First-principles data

compound; space group; theory; result
Ni6ZnIn; P4/mmm, tetragonal; r2SCAN with spin–orbit coupling; "magnetic anisotropy constant 0.090 MJ/m³; magnetic anisotropy energy 0.0088 meV per magnetic atom; magnetic anisotropy field 0.75 T; magnetic hardness parameter 1.12; bound on the energy product 18 kJ/m³"
Sr4EuCl10; I4/mmm, tetragonal; r2SCAN with spin–orbit coupling; "magnetic anisotropy constant -0.051 MJ/m³; magnetic anisotropy energy -0.13 meV per magnetic atom"
Ti6AuBi2; P-62m, hexagonal; r2SCAN with spin–orbit coupling; "magnetic anisotropy constant 0.090 MJ/m³; magnetic anisotropy energy 0.049 meV per magnetic atom"
La2CoAgC; P4/mmm, tetragonal; r2SCAN with spin–orbit coupling; "magnetic anisotropy constant 0.065 MJ/m³; magnetic anisotropy energy 0.043 meV per magnetic atom"
Sc3CrS6; R-3; r2SCAN with spin–orbit coupling; "magnetic anisotropy constant 0.013 MJ/m³; magnetic anisotropy energy 0.016 meV per magnetic atom"
Zr2CoAl3; R-3m, rhombohedral; r2SCAN with spin–orbit coupling; "magnetic anisotropy constant 0.025 MJ/m³; magnetic anisotropy energy 0.016 meV per magnetic atom"
NiPd5P; P4/mmm; r2SCAN with spin–orbit coupling; "magnetic anisotropy constant 0.059 MJ/m³; magnetic anisotropy energy 0.038 meV per magnetic atom"
NiPd4Zn; P4/mmm; r2SCAN with spin–orbit coupling; "magnetic anisotropy constant -0.56 MJ/m³; magnetic anisotropy energy -0.29 meV per magnetic atom"